Simulation summary

Q: What does HSE06+D3(BJ) give for an isolated sheet of Sb$_2$Te$_3$ (antimony telluride)?
A: The theoretical bandgap is 1.15 eV.